{"compound": "dissociation of Ru(CO)₄* into Ru(CO)₃* and CO* on the Ru(0001) surface precovered with CO at 7.9 nm⁻²", "system": "1.02 nm² cell", "method": "harmonic transition-state theory on r²SCAN+rVV10//rev-vdW-DF2", "remark": "the same calculation in rev-vdW-DF2 missed its lab check on clean surfaces' barriers; only an estimate, as no saddle converged; may be too fast, as any rise to the separated fragments isn't counted", "log10 of the reaction probability per collision from the gas (300 °C, if the layer doesn't block it)": 0.0}